Computed values

TASK predicts that interstitial H near the interface of amorphous HfO2 on amorphous Al2O3 (2.3 Å into the amorphous HfO2 from interface 2, bonded to 1 O at charge +1, bonded to 2 Hf at charge -1) (remark: one site in one model; a metastable level in HSE06; the H stays a proton, with its electrons on the stack's own atoms; its depth differs with its charge; the same calculation in HSE06 missed its lab check) has a defect level (0/-1) above EV of a-HfO2 of 1.77 eV.
DFT (r2SCAN) gives interstitial H near the interface of amorphous HfO2 on amorphous SiO2 (0.4 Å into the amorphous SiO2 from interface 2, bonded to 1 O at charge +1, bonded to 1 Si at charge -1) (remark: one site in one model; not converged with the cell's size; its depth differs with its charge; the same calculation in HSE06 missed its lab check) a defect level (+1/-1) above EV of a-HfO2 of 2.81 eV.